formula  symmetry  system  theory  Mo magnetic moment at the saddle point [μB]  V_rel (saddle point) [Å3]  shortest Mo-Al interatomic distance at the saddle point [Å]  shortest Mo-Ta interatomic distance at the saddle point [Å]
hexagonal Ta2AlC  P6_3/mmc, No. 194  interstitial Mo (Mo_i) diffusion  r²SCAN  0  17.0  2.44  2.62